First-principles data

## SiHCl3* → SiCl3* + H* over Si-terminated NiSi2(111) in the presence of 1.7 PF3 per nm², lateral cell area: 1.15 nm²
harmonic transition-state theory on RPBE//rev-vdW-DF2 results
remark: may be too fast, as any rise to the separated fragments isn't counted; the reactant is unbound in this method, so this means little
log10 of the rate constant of the forward reaction in s⁻¹ at 200 °C: 6.6
log10 of the rate constant of the forward reaction in s⁻¹ at 300 °C: 7.6
log10 of the rate constant of the forward reaction in s⁻¹ at 400 °C: 8.3

## beta-Ga2O3 in C2/m, Hf on Ga's site next to Zn on Ga's site, in its lowest form at each charge
DD-r2SCAN results
remark: not checked against measurements
ΔV_rel (q = +1, E_F = E_V): 11.9 Å^3
ΔV_rel (q = +1, E_F = E_C): 19.1 Å^3